Calculated properties

| compound | system | theory | remark | log10 of the defect's diffusivity in cm²/s (charge +2, at 100 °C) | log10 of the defect's diffusivity in cm²/s (charge +2, at 200 °C) | log10 of the defect's diffusivity in cm²/s (charge +2, at 300 °C) | log10 of the defect's diffusivity in cm²/s (charge +2, at 400 °C) |
|---|---|---|---|---|---|---|---|
| missing oxygen atom in amorphous In-Zn oxide with an In-to-Zn atomic ratio of 1:1 | 162-atom cell, configuration 1 | HISS + transition-state theory with r2SCAN prefactors | a learned potential made the glass; not checked against measurements; corrected for the glass's own relaxation | -18.4 | -14.7 | -12.3 | -10.6 |
| oxygen vacancy in 1:4:1 amorphous In-Ga-Zn oxide (In:Ga:Zn cation ratio) | 174-atom cell, configuration 6 | r2SCAN + transition-state theory | a learned potential made the glass; not checked against measurements | -22.5 | -18.1 | -15.3 | -13.3 |